| crystal | space group | functional | result |
|---|---|---|---|
| BaSi6 | C2/m | r2SCAN+rVV10 | formation energy -0.13 eV/atom |
| Ti3N2H | R3m | a learned potential, harmonic, on a structure that the potential relaxed and DFT didn't | lowest optical phonon at Γ (negative if imaginary) by a learned potential 174 cm⁻¹; highest phonon at Γ without the LO shift by a learned potential 1605 cm⁻¹; lowest phonon among the waves that double the cell (negative if imaginary) by a learned potential 83 cm⁻¹; most imaginary phonon (negative, or 0 if there is none) by a learned potential 0 cm⁻¹; top of the phonon spectrum by a learned potential 1616 cm⁻¹; mean phonon frequency by a learned potential 556 cm⁻¹ |